Simulation summary

Crystal; Case; Method; Remark; Harmonic wavenumber (intensity-weighted mean) [cm-1]
(101)-oriented alpha-cristobalite SiO2 with 4.9 Q3 Si-OH surface sites per nm²; band of the O-H stretch of hydrogen-bonded OH bonded to Si (2 modes per cell) at the reacting site before the step O-Hf(C5H5)(OH)2* + H2O → O-Hf(OH)3* + CpH (earlier: HfCp(NMe2)3 binds at O-H and loses NMe2 as HNMe2, then H2O replaces the grafted group's NMe2 with OH, releasing HNMe2 (twice)), 1.6 nm² supercell; rev-vdW-DF2; such values missed their lab check in r2SCAN+rVV10; 3238